Within r²SCAN+rVV10, MgInCl3 (Pm-3m, #221) is found to have a calculated Kane energy at the minimum direct band gap of 3.54 eV. Within r²SCAN, rhombohedral germanium(II) telluride is found to have a calculated Kane energy at the minimum direct band gap of 4.61 eV and a calculated blueshift of the optical absorption onset from the electronic band gap of 0.21 eV. boron trisulfide (B2S3) (Cm, #8) was studied in r²SCAN, where its calculated Kane energy at the minimum direct band gap equals 0.17 eV. Within r²SCAN, AgMgF5 (P21/m, #11) is found to have a calculated Kane energy at the minimum direct band gap of 0.04 eV. Li2MgSnSe4 (Pmn21, #31) was studied in r²SCAN+rVV10, where its calculated Kane energy at the minimum direct band gap equals 1.43 eV and its calculated blueshift of the optical absorption onset from the electronic band gap equals 0.10 eV. KI2Cl (P2/m, #10) (gap: HSE06, wavelength: 589, thickness: 500) was studied in r²SCAN+rVV10, where its calculated Kane energy at the minimum direct band gap equals 0.00 eV. germanium(II) selenide (GeSe) (Cmc21, #36) was studied in r²SCAN+rVV10, where its calculated Kane energy at the minimum direct band gap equals 1.33 eV. ordered Hg0.5Cd0.5S (Ibam, #72) (gap: HSE06, wavelength: 589, thickness: 500) was studied in r²SCAN+rVV10, where its calculated Kane energy at the minimum direct band gap equals 1.98 eV. Within r²SCAN+rVV10, KSrAs (P4/nmm, #129) is found to have a calculated Kane energy at the minimum direct band gap of 0.00 eV and a calculated blueshift of the optical absorption onset from the electronic band gap of 0.49 eV. InHSe2 (Cmc21, #36) was studied in r²SCAN, where its calculated Kane energy at the minimum direct band gap equals 0.00 eV and its calculated blueshift of the optical absorption onset from the electronic band gap equals 0.67 eV. Within r²SCAN+rVV10, SrAl2Te4 (I422, #97) is found to have a calculated Kane energy at the minimum direct band gap of 0.00 eV. Within r²SCAN+rVV10, CsNbSe2S (Cmc21, #36) is found to have a calculated Kane energy at the minimum direct band gap of 0.00 eV. Within r²SCAN, disilver dimolybdate (Ag2Mo2O7) (P-1, #2) is found to have a calculated Kane energy at the minimum direct band gap of 0.00 eV. Within r²SCAN, K2Zn3SiAs4 (C222, #21) is found to have a calculated Kane energy at the minimum direct band gap of 0.09 eV and a calculated blueshift of the optical absorption onset from the electronic band gap of 0.74 eV. InGa3TeSe3 (R3m) was studied in r²SCAN+rVV10, where its calculated Kane energy at the minimum direct band gap equals 2.49 eV. As2P2S4 (P21/c, #14) was studied in r²SCAN, where its calculated Kane energy at the minimum direct band gap equals 0.10 eV. Within r²SCAN, K2AuH3 (C2/c) is found to have a calculated Kane energy at the minimum direct band gap of 0.75 eV. Within r²SCAN, HgZnGeS4 (I-4, #82) is found to have a calculated Kane energy at the minimum direct band gap of 5.90 eV. SnO (P21/c) was studied in r²SCAN, where its calculated Kane energy at the minimum direct band gap equals 0.37 eV. Within r²SCAN+rVV10, Rb2SnO2 (P212121) is found to have a calculated Kane energy at the minimum direct band gap of 1.39 eV. Within r²SCAN, NaCa4Ta3S12 (P21/c, #14) (gap: HSE06, wavelength: 589, thickness: 500) is found to have a calculated Kane energy at the minimum direct band gap of 0.21 eV. zinc telluride (ZnTe) (P6422, #181) was studied in r²SCAN+rVV10, where its calculated Kane energy at the minimum direct band gap equals 4.51 eV and its calculated blueshift of the optical absorption onset from the electronic band gap equals 0.41 eV. Within r²SCAN, SbB3O6 (C2, #5) is found to have a calculated Kane energy at the minimum direct band gap of 1.63 eV. Within r²SCAN, orthorhombic zinc germanium dinitride is found to have a calculated Kane energy at the minimum direct band gap of 3.13 eV.